Computed values

Crystal  Space group  System  Method  Remark  Result
BaZnGa2Si  Imm2  -  DFT (r2SCAN)  -  volume-normalised absorption cross-section of a small spherical particle in water over 400–700 nm 10 μm²/μm³; volume-normalised absorption cross-section of a small spherical particle in water over 700–1350 nm 5.3 μm²/μm³
YNi3B2  P6/mmm  -  DFT (r2SCAN)  -  avg. Bader charge (Y) 1.69 e; avg. Bader charge (Ni) -0.27 e; avg. Bader charge (B) -0.44 e
Fr2AgIrF6  Fm-3m  -  DFT (r2SCAN)  -  NN Ir–F separation 2.03 Å; NN Ag–F separation 2.46 Å; NN Fr–F separation 3.19 Å
PtZn8Ga2  C2/m  -  DFT (r2SCAN)  -  Vzz at the Ga nucleus -1.32 ×10²¹ V/m²; asymmetry parameter η of the Ga EFG tensor 0.27; absolute value of the nuclear quadrupole coupling constant of gallium 5.45 MHz; position of the highest-frequency peak in the gallium NQR spectrum 2.76 MHz
LiBiCoF6  P-31c  -  r²SCAN+U shifted to the HSE06 gap  -  ordinary-ray index of refraction at a wavelength of 589 nm 1.65; n (E ∥ c, λ = 589 nm) 1.66
CaPt2Zn  R-3m  -  DFT (r2SCAN)  -  cell volume per atom 17.9 Å³ per atom
Ni2Ta9S6  P-62m  -  DFT (r2SCAN)  -  Drude plasma frequency 1.39 eV; root-mean-square Fermi velocity 1.94 ×10⁵ m/s; ρλ 53.3 ×10⁻¹⁶ Ω m²; smallest principal plasma frequency 0.76 eV; largest principal plasma frequency 2.16 eV; resistivity–mean free path product along the best axis 23.8 ×10⁻¹⁶ Ω m²
PdSO3  P21/m  -  hybrid DFT (HSE06)  -  calculated Eg (direct) 3.51 eV; calculated SOC-corrected band gap 3.24 eV
LiCaAs  Pnma  -  DFT (r2SCAN)  -  shear modulus 36.5 GPa; Young's modulus 86.6 GPa; Poisson's ratio (μ) 0.18; ρ_calc 3.30 g/cm^3; bulk modulus under hydrostatic loading 43.7 GPa; universal elastic anisotropy index 0.77
LiGeSbTe3  P3m1  -  r²SCAN+rVV10  -  convex hull distance ΔE_hull 34 meV per atom; cohesive energy 3.00 eV atom⁻¹; ρ_calc 5.85 g/cm^3; DFT+SOC formation energy -0.330 eV atom⁻¹
SrZn2Ga5  Immm  -  DFT (r2SCAN)  metallic, and in good metals electrons carry most of the heat  B/G 1.89; speed of sound (longitudinal) 4.10 km s⁻¹; S-wave velocity VS 2.29 km s⁻¹; Debye-averaged speed of sound 2.55 km s⁻¹; Debye temperature θD 282 K; minimum phonon thermal conductivity 0.67 W/(m K)
Y4Co2Sn5  C2/m  -  DFT (r2SCAN)  metallic, and in good metals electrons carry most of the heat  B/G 1.73; speed of sound (longitudinal) 4.35 km s⁻¹; S-wave velocity VS 2.49 km s⁻¹; Debye-averaged speed of sound 2.76 km s⁻¹; Debye temperature θD 287 K; minimum phonon thermal conductivity 0.63 W/(m K)
La2Pd3PtAs4  P-4m2  -  DFT (r2SCAN)  -  avg. Bader charge (La) 1.66 e; avg. Bader charge (Pd) -0.43 e; avg. Bader charge (Pt) -0.74 e; avg. Bader charge (As) -0.32 e
La2Mg2Ru  C2/c  -  DFT (r2SCAN)  -  reflectivity for light of wavelength 450 nm 55 %; reflectivity for light of wavelength 550 nm 53 %; reflectivity for light of wavelength 633 nm 53 %; reflectivity for light of wavelength 650 nm 53 %
MgZnIn2  R3m  -  DFT (r2SCAN)  -  elastic tensor component C11 61.3 GPa; elastic tensor component C12 33.7 GPa; elastic tensor component C13 43.0 GPa; elastic tensor component C33 82.6 GPa; elastic tensor component C44 22.3 GPa; elastic tensor component C14 -0.5 GPa
Tl2AgPbBr6  P21/c  -  r²SCAN+rVV10  -  ⟨V_Bader⟩(Tl) 31.2 Å3; ⟨V_Bader⟩(Ag) 18.1 Å3; ⟨V_Bader⟩(Pb) 22.6 Å3; ⟨V_Bader⟩(Br) 35.3 Å3
Sc3RuRh2  P4/mmm  99Ru Mössbauer parameters  DFT (r2SCAN)  -  δIS (Ru, rel. to Ru metal) -0.11 mm/s; quadrupolar coupling constant at the Ru nucleus 0.21 mm/s; Vzz at the Ru nucleus 2.70 ×10²¹ V/m²; asymmetry parameter η of the Ru EFG tensor 0.00
MgHgSn2As4  I-4  -  r²SCAN+rVV10  -  Vzz at the Mg nucleus 0.39 ×10²¹ V/m²; asymmetry parameter η of the Mg EFG tensor 0.00; absolute value of the nuclear quadrupole coupling constant of magnesium 1.88 MHz; position of the highest-frequency peak in the magnesium NQR spectrum 0.564 MHz; Vzz at the As nucleus -17.3 ×10²¹ V/m²; asymmetry parameter η of the As EFG tensor 0.54
LuWO4Cl  C2/m  -  DFT (r2SCAN)  -  hole effective mass along the c axis 0.57 mₑ
SrCu2P4  I4/mmm  -  DFT (r2SCAN)  -  Sr 4d PDOS at EF (states/eV/Sr atom) 0.15; Cu 3d PDOS at EF (states/eV/Cu atom) 0.097; P 3p PDOS at EF (states/eV/P atom) 0.21
Sc2Te3  R-3c  -  r²SCAN+rVV10  -  ∂Eg/∂p -58.1 meV/GPa; calculated bandgap volume deformation potential αV 3.12 eV; calculated slope of the minimum direct gap vs. ln(V/V0) 2.72 eV; bulk modulus under hydrostatic loading 53.7 GPa
HfTiTa14  Cmmm  -  DFT (r2SCAN)  -  interband ε2 at 3 eV 13; interband ε2 at 5 eV 15
Sr2Ca  I4/mmm  -  DFT (r2SCAN)  -  absolute value of the nuclear quadrupole coupling constant of calcium 0.240 MHz; position of the highest-frequency peak in the calcium NQR spectrum 0.051 MHz
C18H24N6O6S2  P-1  -  r²SCAN+rVV10  -  incompressibility 17 GPa